Formula	Space group	Case	Theory	Remark	Result
a single Mo adatom on two layers of pseudomorphic Ag on Pt(111)	-	-	DFT (PBEsol)	the added element's arrangement is assumed	d_min(adatom–Ag) at the lowest-energy adsorption site 2.74 angstrom; adsorption height at the most stable site, measured from the clean surface's topmost atom 2.16 angstrom; QTAIM (Bader) charge at the minimum-energy site 0.43 e; adatom local spin magnetic moment, magnitude, by Hirshfeld analysis at the energetically most favorable site 4.31 Bohr magnetons; energy of the hcp hollow relative to the fcc hollow 0.014 eV
ZrO2	Pca21	interstitial Cl	r2SCAN with HSE06 band edges	a lower state may be missing; the guest may have taken a host atom's site; the carriers may be the host's own; a charge may not be stable; the host's gap may be too narrow; the carriers probably lie mostly on the host's atoms	E(-3/-2) - E_VBM 5.19 eV; E_CBM - E(-3/-2) 0.31 eV
gaseous ScCl(NMe2)	-	name: chloro(dimethylamido)scandium	ωB97M-V//ωB97X-D3(BJ)	not checked against measurements	adiabatic ionization potential 6.01 eV
bare θ-TaN(0001), ending in Ta	-	recoil ejection of N from the surface, outward normal impulse on the nitrogen atom, bound to the surface via 6 tantalum neighbors and recessed 1.47 Å from the highest atom, 0.89 nm² simulation cell at 0 K	r2SCAN molecular dynamics	not checked against measurements; r2SCAN probably overstates the slab's magnetism; it probably has to squeeze past another atom	min. recoil energy required for ejection 10.8 eV; threshold recoil energy normalized to the frozen-atom removal energy 1.17
CoSi₂	-	open step edge parallel to [112̄] between (111) terraces, fluorite lattice, no reconstruction, one-layer step on terraces that end in a whole Si-Co-Si layer, (597) vicinal cut with 13.2 Å wide terraces, next-to-lowest-energy edge termination in PBEsol at mid chemical potentials whose lowest-coordinated atom is Si with 5 neighbours, stoichiometric edge, for the one Si atom having 8 neighbours within 2.76 Å	DFT (PBEsol)	-	atomic shift from the bulk-truncated position perpendicular to the vicinal plane (positive toward the vacuum) 0.07 angstrom; mean bond strain with respect to the bulk crystal 0.4 %
tetragonal (P42/nmc) ZrO2 with N on 1.56% of the anion sites and Cl on 1.56% of the anion sites	-	stress-free, Zr32O62NCl cell	r2SCAN meta-GGA	not checked against measurements	calculated band gap (counting any defect levels) 4.3 eV
the gas-phase ligand exchange Mo(N(CH3)2)4 + Si2H6 → MoH(N(CH3)2)3 + CH3N(CH3)SiH2SiH3	-	-	ωB97M-V//ωB97X-D3(BJ) (ωB97X-V for some structures)	not checked against measurements	enthalpy of the transition state at 298 K relative to the separated reactants for step 2 of 2 on the triplet pathway 40.9 kJ mol⁻¹
amorphous In-Zn oxide (In:Zn = 1:1)	-	O atom (neighbours In at 2.07 Å (which has 4 O), In at 2.08 Å (5 O), In at 2.14 Å (6 O), In at 2.43 Å (6 O); 2.52 Å from the defect) at an O vacancy holding two H (charge 0; as two H on metals; the missing O was bonded to 2 In and 2 Zn; nearest metals Zn at 2.0 Å, In at 2.1 Å, Zn at 2.5 Å, In at 2.7 Å and In at 3.4 Å)	r2SCAN ΔSCF	not checked against measurements; a learned potential made the glass; the structure isn't a minimum in HSE06	ΔBE(O 1s) relative to the O mean in the defect-free film -0.19 eV
bare Mo(110)	-	band of the bend of CH bonded to two C and Mo (the lower in wavenumber of 2 such; one mode per cell) at the reacting site before the step C5H5* + H* → CpH (earlier: CpH dissociates at a bond to H), 1.1 nm² cell	rev-vdW-DF2	such values missed their lab check in r2SCAN+rVV10	harmonic frequency 662 cm^-1
antiparallel bilayer of CdI2-type ZnBr2 on SnS2 in AbC CbA stacking	-	stacking sequence read from the bottom up, capital letters denote anions, lattice-matched by strain	optB86b-vdW	not checked against measurements; sensitive to the choice of valence shells	ΔE vs. AbC AcB stacking 66.38 meV per unit cell; interlayer spacing d (between the facing atomic planes) 3.745 angstrom
hydroxylated hexagonal La2O3(0001), with 10.0 OH per nm²	-	reaction O-H* + O-Zr(NEtMe)3* → (O)2Zr(NEtMe)2* + HNEtMe (later ligand exchange; following O-H* + Zr(NEtMe)4 → O-Zr(NEtMe)3* + HNEtMe; the grafted Zr is bonded to one O and one OH of the surface), 1.20 nm² cell	rev-vdW-DF2//r2SCAN+rVV10	not checked against measurements	reaction energy including product desorption 0.20 eV; energy change of reaction to the separated products at the most favorable site identified 0.11 eV; reaction energy, final state = products on the surface before desorption -0.48 eV; E_des (product) 0.68 eV
breaking of the In–O bond in the [In(OH)₃-OSi(OH)₃]⁻ cluster model of indium silicate by aqueous HF₂⁻	-	extra explicit waters: 3, etchant: 1 M, path: new group binds to the metal first	r2SCAN-D4/SMD//B3LYP-D4	this method missed its lab check; the change with temperature is unreliable; continuum solvation is poor at so high a charge; the metal has fewer neighbors than in many solids, so may react far more easily than its film; the metal may hold too few waters; ωB97M-V's barriers on metals are below measured ones; forms with a further bridge, which can be much lower, were left out	log₁₀(k_TST/s⁻¹) per bond (80 °C, [etchant] = 1 M) 9.8
Fe at the Σ5 symmetric tilt grain boundary on the (210) plane with [001] tilt axis in fcc Cu	-	areal solute density 1/0.86 nm⁻²	DFT (PBEsol)	only its sign in r2SCAN was checked against measurements	Rice-Wang ΔW_sep per solute, most favorable free-surface site on either side of the fracture (< 0 embrittling) -0.17 eV
fifth intermediate in the aqueous cleavage of the Si-N bond of Si(NH2)2(OH)-NHSiH3 (a cluster model of silicon nitride) by HF	-	2 further explicit waters, etchant at 1 mol/L, associative path; at this point: adduct	B3LYP-D4/C-PCM	-	distance between the central Si and the leaving N 1.941 angstrom; internuclear separation R(Si–F) of the new bond 1.723 angstrom; angle between the newly formed bond and the leaving-group bond 87 °
amorphous In-Ga oxide (In:Ga = 1:2)	-	Ga atom (bonded to 4 O; 3.56 Å from the defect) at an O vacancy (charge +2; the missing O was bonded to 3 In and 1 Ga; nearest metals In at 2.3 Å, In at 2.3 Å, Ga at 2.5 Å, In at 2.9 Å and Ga at 3.6 Å)	r2SCAN meta-GGA	such values missed their lab check; a learned potential made the glass; includes a lasting rearrangement of the glass	⁷¹Ga quadrupole coupling constant (C_Q) -21.2 MHz; electric field gradient asymmetry parameter 0.70
SiH₃CH₃_ad on the CoSi(100) facet terminated by both Co and Si and already bearing Cl adatoms at an areal density of 8.5 nm⁻²	-	surface cell area 1.17 nm²	r2SCAN+rVV10//rev-vdW-DF2	the same calculation in rev-vdW-DF2 missed its lab check on clean surfaces; the surface itself rearranges; the slab's lower magnetic state isn't used	Ead (negative = bound) -0.28 eV
cobalt interstitial in amorphous LaAlO₃	-	defect charge +1, EF at mid-gap, mean over cells (lowest-energy site in each)	PBEsol on r2SCAN geometries	not checked against measurements; a learned potential made the glass	insertion energy relative to bulk Co 1.99 eV; solution energy relative to a free cobalt atom -3.83 eV
gas-phase conversion of Ru(NH₂)₂F₃ to Ru(NH₂)₃F₂ via protonolysis by NH₃ with release of HF	-	-	PBE0-D3(BJ)//ωB97X-D3(BJ)	the same calculation in ωB97M-V missed its lab check on activation energies	enthalpy of the doublet transition state relative to the separated reactants at 298 K -0.5 kJ mol⁻¹
diamond-cubic Ge	Fd3̄m	As(Ge)–Hᵢ center, at the measured lattice, charge 0, C3v symmetry, local vibrational mode: the 2nd highest of 2, a bend or wag of H across its bond to Ge, 2-fold degenerate	HSE06 hybrid DFT	the cell may be too small	harmonic mode frequency ω (64-site supercell, Brillouin zone sampled at one point) 792 cm^-1
MoSi₂(110) surface step SiCl₃CH₃(a) → SiCl₂CH₃(a) + Cl(a) (tetragonal phase, Mo/Si-terminated)	-	-	rev-vdW-DF2	not checked against measurements	surface reaction energy ΔE, each adsorbate in its own cell -0.33 eV
tin at the coincidence interface of rhodium (111) with silicon-terminated 3C-SiC(111)	-	substituting on the most compressed Rh site, one solute atom per 0.75 nm², matched at 4:3 surface cells, rotated by 30°, SiC strained by 0.7% and 0.7%	r2SCAN meta-GGA	not checked against measurements; an idealized interface, with no sites tried inside the SiC	solute segregation energy, referenced to a substitutional site in bulk Rh (negative values favour segregation) -0.02 eV
a-SiO₂ with 4.1 surface OH sites per nm²	-	band of the O-H stretch of weakly hydrogen-bonded OH bonded to Si (one mode per cell) at the reacting site before the step O-H* + O-Ru(EtCp)* → (O)2Ru* + EtCpH (earlier: Ru(EtCp)(dmpd) binds at O-H and loses dmpd as Hdmpd; dmpd = 2,4-dimethylpentadienyl), cell area 1.5 nm²	DFT (PBEsol)	such values missed their lab check in r2SCAN+rVV10; one small patch, and a learned potential made the glass	harmonic frequency 3595 cm^-1
amorphous oxide with a metal composition of In:Ga:Zn = 5:1:3	-	O atom (neighbours Zn at 1.97 Å (which has 4 O), Zn at 2.10 Å (5 O), In at 2.10 Å (6 O), In at 2.15 Å (5 O)), quenched, defect-free, sample ID 6, 1 eV broadening applied, energy calibrant: measured ZnO peak	r2SCAN with half a core hole	not checked against measurements; a learned potential made the glass	O K-edge absorption cross section at the 1st of 3 peaks 0.99 Mb; peak absorption cross section at the oxygen K edge (2nd peak out of 3) 0.84 Mb; O K-edge XAS peak height (absolute cross section, 3rd of 3 peaks) 0.92 Mb
silicon oxycarbide (amorphous, 9 at% C, 0 at% H, model formula Si₄₂C₁₀O₆₄)	-	reaction Si-C + HBr → Si-Br + H-C of one molecule with one Si-C bond, r(Si–C) = 1.97 Å, one bond chosen for a low product energy, attacked SiO_3C_1, leaving CSi_4, angles to the bond 100°, 110°, 111°	PBE0-D3(BJ) on r2SCAN+rVV10 geometries	the same calculation in r2SCAN+rVV10 missed its lab check on reaction energies; the glass is a bond-switching model	energy of the product minus that of the free molecule plus the empty glass -2.35 eV
H-containing amorphous SiOCN (11 at.% H, simulated as Si₄₀O₄₀N₁₈C₁₀H₁₄)	-	reaction Si-N + CH3OH → Si-OCH3 + H-N of one molecule with one Si-N bond, in the product, attacked Si[2O, 2N] on a representative 1.74 Å bond, leaving N[3Si] at 107° and 124° to the bond	r2SCAN+rVV10	the glass is a bond-switching model	leaving-group distance d(Si–N_lg) at the attacked Si 2.87 angstrom; Si(attacked)–O(molecule) distance 1.63 angstrom; separation between the incoming molecule's O and the transferred H 2.19 angstrom; r(leaving N···transferred H) 1.01 angstrom
amorphous Ga-Zn oxide (Ga:Zn = 1:5)	-	Zn atom (bonded to 5 O; 3.03 Å from the defect) at an O vacancy (charge +2; the missing O was bonded to 4 Zn; nearest metals Zn at 1.9 Å, Zn at 2.0 Å, Zn at 2.3 Å, Zn at 2.4 Å and Ga at 2.9 Å)	r2SCAN meta-GGA	not checked against measurements; a learned potential made the glass; without the cell's charged background, about 0.2 eV higher per unit of positive charge; with the core hole its sign may differ	initial-state chemical shift of the Zn 1s binding energy from its mean in the defect-free film -0.29 eV; ΔEB(Zn 1s, initial state) with respect to the same site in the defect-free cell -0.09 eV
β-Si₃N₄(0001) with surface Si-H and NH densities of 6.0 and 6.0 nm⁻²	-	etch step (*N)2(*NH)SiH + HCl(g) → (*N)(*NH)SiHCl + *NH (HCl breaking the Si-N back bond (to *N)), 1.50 nm² surface cell	transition-state theory on r2SCAN+rVV10	this method missed its lab check on barriers	log₁₀[r(1 Torr, 25 °C)/s⁻¹] for reaction from the gas phase (r per free site) -15.3; log₁₀[r(1 Torr, 250 °C)/s⁻¹] for reaction from the gas phase (r per free site) -7.7; log₁₀[r(1 Torr, 600 °C)/s⁻¹] for reaction from the gas phase (r per free site) -3.6; common logarithm of the rate coefficient in s⁻¹ for crossing the barrier from the adsorbed state at 25 °C -10.9; common logarithm of the rate coefficient in s⁻¹ for crossing the barrier from the adsorbed state at 250 °C -1.1; common logarithm of the rate coefficient in s⁻¹ for crossing the barrier from the adsorbed state at 600 °C 4.1
gaseous NbOF3	-	name: trifluorooxoniobium	binary-encounter-Bethe (BEB) theory on G0W0 levels//ωB97X-D3(BJ)	not checked against measurements	⟨σ_ion v⟩ for Maxwellian electrons at kT_e = 2 eV 3.5e-17 m³/s; ⟨σ_ion v⟩ for Maxwellian electrons at kT_e = 3 eV 5.2e-16 m³/s; ⟨σ_ion v⟩ for Maxwellian electrons at kT_e = 5 eV 5.4e-15 m³/s; ⟨σ_ion v⟩ for Maxwellian electrons at kT_e = 10 eV 4e-14 m³/s
wurtzite GaN	-	B(N) center, defect charge -1, spin moment 1 μB, scattering by free carriers excluded, direction-averaged	HSE06 (partly with r2SCAN force constants) + T-matrix and Boltzmann transport	the same calculation in r2SCAN missed its lab check on dopants that give free carriers; the defect's scattering is probably a little low; leaves out scattering by the defect's spin or reorientation; the change in the bonds probably reaches beyond the atoms calculated; from a small supercell, whose images affect the defect strongly	defect concentration at which κ_latt(300 K) is 10% below its defect-free value 4.3e+18 cm^-3; defect concentration at which κ_latt(300 K) is 50% below its defect-free value 5.6e+19 cm^-3
cubic GaAs	-	Ga(As)–Ga(As) center, charge 0, spin 1, about Cs symmetry, nucleus: Ga with 3 As at 2.44 to 2.45 Å and 1 Ga at 2.57 Å, 2.57 Å from the atom with the most spin, mean of 2 alike	DD-PBE0 on HSE06 geometries	the ground state is unsure	spin-up minus spin-down electron count in the atom's Voronoi cell 0.196 electrons
(2×1) reconstruction of clean Si(001)	-	reaction AlCl3(g) → AlCl2* + Cl* (dissociative adsorption; the two halves go to the two atoms of one dimer) at whichever two nearby dimer atoms give the lowest path (bare Si and bare Si), 2.36 nm² supercell	r2SCAN+rVV10	-	change in the outward cell dipole on forming the adsorbed products, relative to the surface before the step -0.24 e Å
S in place of one Zr atom 1.1 Å below the Si-terminated ZrSi2(021) surface	-	axes c < a < b, S relaxes off the site	RPBE on rescaled rev-vdW-DF2 geometries	the same calculation in rev-vdW-DF2 missed its lab check on pure metals; metastable, as the impurity lies lower away from the site	substitutional formation energy E_f (μ_S from gaseous H₂S minus H₂, μ_Zr from bulk solid Zr) 2.78 eV; energy change on moving the impurity to this site from an equivalent site 4.6 Å below the surface -1.59 eV